Calculated properties

At the GGA-PBE level, Zr₃CN₂ in P3̄m1, no. 164 (+1.5% [11̄00] uniaxial strain) shows a density of states N(E) averaged over approximately E_F ± 0.2 eV of 0.297 states/eV per atom.

According to LDA, a nanosheet of GaAgSSe (at the lattice parameters of InGaSSe) has a density of states N(E) averaged over approximately E_F ± 0.2 eV of 0.616 states/eV per atom.